DFT-PBEsol predicts that CuBiSe2 (No. 156) (remark: doubtful) has a mean carrier speed at the Fermi energy of 3.830 10⁵ m/s.

RPBE gives AuCu2SbO4 (No. 10) a ΔHf of -0.32 eV atom⁻¹.

DFT-r2SCAN predicts that BaSrZrSnO6 (No. 129) has a ΔHf of -3.04 eV atom⁻¹.

DFT (LDA) predicts that half-Heusler yttrium platinum bismuth ((111) in-plane biaxial strain of -3%) has a lowest zone-centre optic mode frequency (negative when imaginary) of 126.3 cm⁻¹.

DFT (LDA) gives caesium iodide (CsI) (No. 225) a calculated band gap Eg of 3.82 eV. Measurements on CsI (Pm-3m) find a band gap of 6.0 eV (approximate, undoped).

mBJ gives CsMoIn2F6 (No. 225) a highest spin moment of any atom of 2.675 μ_B.

revTPSS gives TaSnS2 (No. 194) a density of states within about 0.2 eV of the Fermi energy of 0.287 states/eV per atom.

HSE06@PBE gives Ga4TeSe2S (P3m1) (-2.4% biaxial strain in the (0001) plane) a calculated band gap Eg of 1.05 eV.